Q: What does r2SCAN+U give for Mo4 O11 Y4 (#55)?
A: The surface V_O formation energy is 4.79 eV.

Q: What does r2SCAN+U give for Rh2O3(II)-type iron sesquioxide?
A: The surface V_O formation energy is 2.83 eV.

Q: What does r2SCAN+U give for Li1 Mo2 O12 Y5 (#8)?
A: The surface V_O formation energy is 4.00 eV.

Task: estimate the r2SCAN+U result for Ni4TiGeO8 (F-43m).
Answer: surface V_O formation energy 2.63 eV

Task: estimate the r2SCAN+U result for α-manganese molybdate (element: O).
Answer: surface V_O formation energy 4.37 eV

Q: What does r2SCAN+U with 6 eV on Ni give for Ni2GeO4 (Fd-3m) (element: O, u: Ni 6)?
A: The surface V_O formation energy is 2.38 eV.

Task: estimate the r2SCAN+U result for Cu1 Gd1 O8 W2 (#2) (element: O, face: (0 1 0)).
Answer: surface V_O formation energy 4.41 eV

Q: What does r²SCAN give for alpha-quartz-type boron arsenate?
A: The surface V_O formation energy is 0.34 eV.